DFT results

According to LC-ωPBE + transition-state theory with a kT/h prefactor, a Si-centred dangling bond with O₂Si back-bonds near the interface of SiO2 grown on Si(111) (1.4 Å into the amorphous SiO2 from interface 1, total charge 0, reaction: Si• + NH3 → Si-NH2 + H) (remark: one path at one site in one model; the released atom ends up bonded, not free; an end point may not be fully relaxed; more than one step, with one saddle converged; not checked against measurements) has a log10(k_forward [s⁻¹]), ZPE included, at 125 °C of 10.3 and a log10(k_forward [s⁻¹]), ZPE included, at 400 °C of 11.6.

According to HSE06 + transition-state theory with a kT/h prefactor, a regular Si-O bond near the interface of nitrided SiO2 on 4H-SiC(11-20) (0.7 Å into the amorphous SiO2 from interface 1, total charge 0, reaction: Si-O + H2O → Si-OH + H-O) (remark: one path at one site in one model; may include a change elsewhere in the stack; not checked against measurements) has a log10(k_forward [s⁻¹]), ZPE included, at 125 °C of -1.5, a log10(k_forward [s⁻¹]), ZPE included, at 400 °C of 4.6, a zero-point-corrected log10 of the reverse reaction rate in s⁻¹ at 125 °C of 11.0 and a zero-point-corrected log10 of the reverse reaction rate in s⁻¹ at 400 °C of 12.0.